Ge, substitutional gadolinium atom, growth conditions Δμ_Gd = 0 eV and Δμ_Ge = 0 eV, measured from the elemental solids or gases | r²SCAN with HSE06 band edges (remark: an unsure finite-size correction; the guest's 4f shell is frozen; not checked against measurements) | E$_{f}$(q = -1, E$_{F}$ = E$_{VBM}$) 1.67 eV | E$_{f}$(q = -2, E$_{F}$ = E$_{VBM}$) 2.80 eV | defect formation energy E^f for a mid-gap Fermi level 1.29 eV
ferroelectric SrBi$_{2}$Ta$_{2}$O$_{9}$, Bi-site Ga (Ga$_{Bi}$), dopant-favourable growth limit, (Δμ_Ga, Δμ_Bi) = (-3.57, -1.73) eV with respect to the elements | r²SCAN with HSE06 band edges (remark: not checked against measurements) | E$_{f}$(q = 0, E$_{F}$ = E$_{VBM}$) 1.40 eV | defect formation energy E^f for a mid-gap Fermi level 1.40 eV
B-Nb2O5 (space group C2/c), Sn on Nb's site, in the growth that favours it most, with chemical potentials relative to the elements of -3.41 eV for Sn and -7.36 eV for Nb | r²SCAN with HSE06 band edges (remark: not checked against measurements) | E$_{f}$(q = +1, E$_{F}$ = E$_{VBM}$) 1.71 eV | E$_{f}$(q = -1, E$_{F}$ = E$_{VBM}$) 3.15 eV | defect formation energy E^f for a mid-gap Fermi level 1.12 eV
Si$_{2}$ON$_{2}$ (space group Cmc2$_{1}$, #36), Si-site Ta (Ta$_{Si}$), dopant-favourable growth limit, (Δμ_Ta, Δμ_Si) = (-1.46, -1.41) eV with respect to the elements | r²SCAN with HSE06 band edges (remark: not converged with the cell's size; an unsure finite-size correction; not checked against measurements) | E$_{f}$(q = -4, E$_{F}$ = E$_{VBM}$) 25.99 eV | E$_{f}$(q = -5, E$_{F}$ = E$_{VBM}$) 33.32 eV
ZnInGaO4 (space group R3m), interstitial Mg, in the growth that favours it most, with chemical potentials relative to the elements of -2.87 eV for Mg | r²SCAN with HSE06 band edges + a hydrogenic model with r²SCAN's band mass (remark: a lower state may be missing; not checked against measurements) | E$_{f}$(q = +1, E$_{F}$ = E$_{VBM}$) -0.21 eV | E$_{f}$(q = 0, E$_{F}$ = E$_{VBM}$) 2.79 eV
cubic CeO$_{2}$, Ce-site Ga (Ga$_{Ce}$), dopant-favourable growth limit, (Δμ_Ga, Δμ_Ce) = (-3.57, -8.97) eV with respect to the elements | r²SCAN with HSE06 band edges (remark: not checked against measurements) | E$_{f}$(q = +3, E$_{F}$ = E$_{VBM}$) 0.17 eV | E$_{f}$(q = +2, E$_{F}$ = E$_{VBM}$) 0.72 eV | E$_{f}$(q = +1, E$_{F}$ = E$_{VBM}$) 1.70 eV | E$_{f}$(q = 0, E$_{F}$ = E$_{VBM}$) 3.80 eV | E$_{f}$(q = -1, E$_{F}$ = E$_{VBM}$) 4.64 eV | defect formation energy E^f for a mid-gap Fermi level 2.82 eV
3R-MoS2 (space group R3m), Y on Mo's site, in the growth that favours it most, with chemical potentials relative to the elements of -5.95 eV for Y and -2.81 eV for Mo | r²SCAN+rVV10 with HSE06 band edges + a hydrogenic model with r²SCAN's band mass (remark: not checked against measurements) | E$_{f}$(q = 0, E$_{F}$ = E$_{VBM}$) 4.13 eV
Pb$_{2}$ZrTiO$_{6}$ (space group R3m, #160), O-site S (S$_{O}$), at the 9b position surrounded by 1 Ti and 1 Zr atoms at 2.05 Å on average, optimal growth conditions for incorporation there, with S and O chemical potentials of -0.92 and -2.09 eV referenced to the pure elements | r²SCAN with HSE06 band edges (remark: an unsure finite-size correction; not checked against measurements) | E$_{f}$(q = +6, E$_{F}$ = E$_{VBM}$) -5.16 eV
As$_{2}$Se$_{3}$ (space group C2/m, #12), W at an interstitial site (W$_{i}$), dopant-favourable growth limit, μ_W − μ_W(elemental) = -1.43 eV | r²SCAN+rVV10 with HSE06 band edges (remark: a lower state may be missing; not checked against measurements) | E$_{f}$(q = +6, E$_{F}$ = E$_{VBM}$) 1.06 eV | E$_{f}$(q = +4, E$_{F}$ = E$_{VBM}$) 1.03 eV | E$_{f}$(q = +3, E$_{F}$ = E$_{VBM}$) 2.02 eV | E$_{f}$(q = +2, E$_{F}$ = E$_{VBM}$) 2.05 eV | E$_{f}$(q = +1, E$_{F}$ = E$_{VBM}$) 2.63 eV | E$_{f}$(q = 0, E$_{F}$ = E$_{VBM}$) 3.22 eV
HfZrO4 (space group P-1), In on Hf's site, an ordered alloy, in the growth that favours it most, with chemical potentials relative to the elements of -2.98 eV for In and -9.21 eV for Hf | r²SCAN with HSE06 band edges (remark: not checked against measurements) | E$_{f}$(q = +1, E$_{F}$ = E$_{VBM}$) 1.46 eV | E$_{f}$(q = -1, E$_{F}$ = E$_{VBM}$) 2.89 eV | defect formation energy E^f for a mid-gap Fermi level 0.20 eV
4H-SiC, Si-site Cd (Cd$_{Si}$), substitutional 2b site bonded to 4 C, mean bond length at the site 1.89 Å, chemical-potential limit that minimises the formation energy, μ_Cd − μ_Cd(elemental) = 0 eV, μ_Si − μ_Si(elemental) = -0.59 eV | r²SCAN with HSE06 band edges (remark: not converged with the cell's size; not checked against measurements) | E$_{f}$(q = 0, E$_{F}$ = E$_{VBM}$) 5.61 eV | E$_{f}$(q = -1, E$_{F}$ = E$_{VBM}$) 6.79 eV | E$_{f}$(q = -2, E$_{F}$ = E$_{VBM}$) 8.42 eV | defect formation energy E^f for a mid-gap Fermi level 5.22 eV
ZnTe (space group F-43m), H on Te's site, in the growth that favours it most, with chemical potentials relative to the elements of -0.71 eV for H and -1.07 eV for Te | r²SCAN+rVV10 with HSE06 band edges (remark: not checked against measurements) | E$_{f}$(q = +1, E$_{F}$ = E$_{VBM}$) 1.71 eV | E$_{f}$(q = 0, E$_{F}$ = E$_{VBM}$) 3.52 eV | E$_{f}$(q = -1, E$_{F}$ = E$_{VBM}$) 4.31 eV | E$_{f}$(q = -2, E$_{F}$ = E$_{VBM}$) 6.06 eV | defect formation energy E^f for a mid-gap Fermi level 2.87 eV
zinc-blende Ge$_{0.5}$Si$_{0.5}$, Ge-site Sb (Sb$_{Ge}$), dopant-favourable growth limit, (Δμ_Sb, Δμ_Ge) = (0, 0) eV with respect to the elements | r²SCAN with HSE06 band edges (remark: not checked against measurements) | E$_{f}$(q = +1, E$_{F}$ = E$_{VBM}$) 0.28 eV | defect formation energy E^f for a mid-gap Fermi level 0.82 eV
rutile TiO2 (space group P42/mnm), S on O's site, in the growth that favours it most, with chemical potentials relative to the elements of -0.67 eV for S and -3.42 eV for O | r²SCAN with HSE06 band edges (remark: not checked against measurements) | E$_{f}$(q = +5, E$_{F}$ = E$_{VBM}$) -8.49 eV | E$_{f}$(q = +4, E$_{F}$ = E$_{VBM}$) -6.80 eV | E$_{f}$(q = +2, E$_{F}$ = E$_{VBM}$) -1.57 eV | E$_{f}$(q = +1, E$_{F}$ = E$_{VBM}$) 0.29 eV | E$_{f}$(q = 0, E$_{F}$ = E$_{VBM}$) 1.79 eV
cubic GaP, Cr at an interstitial site (Cr$_{i}$), dopant-favourable growth limit, μ_Cr − μ_Cr(elemental) = -0.14 eV | r²SCAN with HSE06 band edges (remark: a lower state may be missing; not checked against measurements) | E$_{f}$(q = +2, E$_{F}$ = E$_{VBM}$) 0.98 eV | E$_{f}$(q = +1, E$_{F}$ = E$_{VBM}$) 1.11 eV | E$_{f}$(q = 0, E$_{F}$ = E$_{VBM}$) 3.11 eV | E$_{f}$(q = -1, E$_{F}$ = E$_{VBM}$) 5.36 eV | defect formation energy E^f for a mid-gap Fermi level 2.24 eV
baddeleyite-type HfO$_{2}$, O-site C (C$_{O}$), 4e Wyckoff site, 3 Hf + 1 O neighbours, mean distance 2.19 Å, most favourable growth conditions, Δμ_C = 0 eV and Δμ_O = -4.62 eV relative to the elemental phases | r²SCAN with HSE06 band edges (remark: not checked against measurements) | E$_{f}$(q = +3, E$_{F}$ = E$_{VBM}$) -3.71 eV | E$_{f}$(q = +1, E$_{F}$ = E$_{VBM}$) 1.72 eV | E$_{f}$(q = 0, E$_{F}$ = E$_{VBM}$) 4.60 eV | E$_{f}$(q = -1, E$_{F}$ = E$_{VBM}$) 7.74 eV | E$_{f}$(q = -2, E$_{F}$ = E$_{VBM}$) 11.30 eV
In3AlAs4 (space group P-43m), Ni on In's site, an ordered alloy, in the growth that favours it most, with chemical potentials relative to the elements of -0.38 eV for Ni and -0.47 eV for In | r²SCAN+rVV10 with HSE06 band edges (remark: not converged with the cell's size; not checked against measurements) | E$_{f}$(q = +2, E$_{F}$ = E$_{VBM}$) 2.00 eV
alpha-GeSe (space group Pnma, #62), Se-site Br (Br$_{Se}$), dopant-favourable growth limit, (Δμ_Br, Δμ_Se) = (-1.08, -0.45) eV with respect to the elements | r²SCAN+rVV10 with HSE06 band edges (remark: not checked against measurements) | E$_{f}$(q = +1, E$_{F}$ = E$_{VBM}$) 0.34 eV | E$_{f}$(q = -1, E$_{F}$ = E$_{VBM}$) 2.80 eV | defect formation energy E^f for a mid-gap Fermi level 1.02 eV
α-GeTe (space group R3m, #160), Ge-site Rh (Rh$_{Ge}$), dopant-favourable growth limit, (Δμ_Rh, Δμ_Ge) = (-1.58, -0.08) eV with respect to the elements | r²SCAN+rVV10 with HSE06 band edges (remark: a lower state may be missing; not checked against measurements) | E$_{f}$(q = 0, E$_{F}$ = E$_{VBM}$) 1.90 eV
quartz (SiO$_{2}$) (space group P3$_{2}$21, #154), O-site As (As$_{O}$), dopant-favourable growth limit, (Δμ_As, Δμ_O) = (-0.09, -4.45) eV with respect to the elements | r²SCAN with HSE06 band edges (remark: not converged with the cell's size; not checked against measurements) | E$_{f}$(q = +1, E$_{F}$ = E$_{VBM}$) 0.30 eV | E$_{f}$(q = 0, E$_{F}$ = E$_{VBM}$) 2.79 eV | E$_{f}$(q = -1, E$_{F}$ = E$_{VBM}$) 7.97 eV | defect formation energy E^f for a mid-gap Fermi level 2.79 eV
zinc-blende GaAs, As-site B (B$_{As}$), dopant-favourable growth limit, (Δμ_B, Δμ_As) = (-0.09, -0.9) eV with respect to the elements | r²SCAN with HSE06 band edges + a hydrogenic model with r²SCAN's band mass (remark: not checked against measurements) | E$_{f}$(q = 0, E$_{F}$ = E$_{VBM}$) 2.73 eV | E$_{f}$(q = -1, E$_{F}$ = E$_{VBM}$) 2.76 eV
hexagonal BN, B-site Mo (Mo$_{B}$), dopant-favourable growth limit, (Δμ_Mo, Δμ_B) = (-0.05, -1.64) eV with respect to the elements | r²SCAN+rVV10 with HSE06 band edges (remark: not converged with the cell's size; not checked against measurements) | E$_{f}$(q = +1, E$_{F}$ = E$_{VBM}$) 2.54 eV | E$_{f}$(q = 0, E$_{F}$ = E$_{VBM}$) 5.45 eV | E$_{f}$(q = -1, E$_{F}$ = E$_{VBM}$) 9.35 eV | E$_{f}$(q = -2, E$_{F}$ = E$_{VBM}$) 14.63 eV | defect formation energy E^f for a mid-gap Fermi level 5.29 eV
zinc-blende AlSb, Al-site Ti (Ti$_{Al}$), dopant-favourable growth limit, (Δμ_Ti, Δμ_Al) = (-0.98, -0.28) eV with respect to the elements | r²SCAN+rVV10 with HSE06 band edges (remark: not checked against measurements) | E$_{f}$(q = +1, E$_{F}$ = E$_{VBM}$) 1.18 eV | E$_{f}$(q = 0, E$_{F}$ = E$_{VBM}$) 1.69 eV | E$_{f}$(q = -1, E$_{F}$ = E$_{VBM}$) 2.79 eV | defect formation energy E^f for a mid-gap Fermi level 1.69 eV
2H-WSe2 (space group P63/mmc), Ag on W's site, in the growth that favours it most, with chemical potentials relative to the elements of -0.16 eV for Ag and -1.74 eV for W | r²SCAN+rVV10 with HSE06 band edges (remark: a lower state may be missing; not checked against measurements) | E$_{f}$(q = 0, E$_{F}$ = E$_{VBM}$) 3.79 eV | E$_{f}$(q = -1, E$_{F}$ = E$_{VBM}$) 4.48 eV | defect formation energy E^f for a mid-gap Fermi level 3.73 eV